Computed values

formula	space group	theory	volume [Å3/atom]
Ta2Cd	Fmmm	r2SCAN	18.7